Calculations on hexagonal Cu$_2$Sr$_2$I in P$\bar{6}$m2 with DFT-r2SCAN yield a mass density of 4.88 g/cc, an energy above the convex hull of competing phases of -32 meV per atom, an atomisation energy per atom of 3.20 eV/atom and a DOS(E$_F$) of 0.44 per eV per atom.

With r2SCAN+rVV10, we obtain for tetragonal AuMn$_2$NaAs$_2$ in I4mm a mass density of 5.95 g/cc, an energy above the convex hull of competing phases of 67 meV per atom and an atomisation energy per atom of 3.42 eV/atom.

With DFT-r2SCAN, we obtain for LiMoN2 in R3m a mass density of 5.63 g/cc and a DOS(E$_F$) of 0.603 per eV per atom.

Calculations on κ-AlCo$_3$C in Pm$\bar{3}$m with DFT-r2SCAN yield a mass density of 6.97 g/cc, an energy above the convex hull of competing phases of 112 meV per atom, an atomisation energy per atom of 5.18 eV/atom and a DOS(E$_F$) of 0.35 per eV per atom.

With DFT-r2SCAN, we obtain for orthorhombic AgSbP$_{14}$ in Pnma a mass density of 3.08 g/cc, an energy above the convex hull of competing phases of -16 meV per atom and an atomisation energy per atom of 3.34 eV/atom.

With r2SCAN+rVV10, we obtain for hexagonal AuCsTe in P$\bar{6}$m2 a mass density of 7.09 g/cc, an energy above the convex hull of competing phases of 25 meV per atom, an atomisation energy per atom of 3.13 eV/atom and a DOS(E$_F$) of 0.03 per eV per atom.

Calculations on SrBi3 in Pm-3m with DFT-r2SCAN yield a mass density of 9.20 g/cc, an energy above the convex hull of competing phases of 55 meV per atom, an atomisation energy per atom of 2.64 eV/atom and a DOS(E$_F$) of 0.44 per eV per atom.

Calculations on cubic In$_2$ScAgBr$_6$ in Fm$\bar{3}$m with DFT-r2SCAN yield a mass density of 4.50 g/cc, an energy above the convex hull of competing phases of 97 meV per atom and an atomisation energy per atom of 3.10 eV/atom.

Calculations on orthorhombic Ti$_3$B$_4$ in Immm with DFT-r2SCAN yield a mass density of 4.58 g/cc, an energy above the convex hull of competing phases of -3 meV per atom, an atomisation energy per atom of 6.54 eV/atom and a DOS(E$_F$) of 0.30 per eV per atom. Experiment gives Ti3B4 (Immm) a density of 4.56 g/cm³ (orthorhombic, theoretical (X-ray) density).

Calculations on pyrite FeS$_2$ in Pa$\bar{3}$ with DFT-PBEsol yield a mass density of 5.28 g/cc. In the lab, it shows a density of 4.9 g/cm³ (pyrite, natural mineral).

With r2SCAN+rVV10, we obtain for orthorhombic ScC$_2$N$_3$Te in Pmma a mass density of 2.80 g/cc, an energy above the convex hull of competing phases of 472 meV per atom and an atomisation energy per atom of 5.45 eV/atom.

With DFT-r2SCAN, we obtain for rhombohedral Co$_2$Y$_2$Ca in R$\bar{3}$m a mass density of 4.14 g/cc, an energy above the convex hull of competing phases of -2 meV per atom, an atomisation energy per atom of 4.05 eV/atom and a DOS(E$_F$) of 0.52 per eV per atom.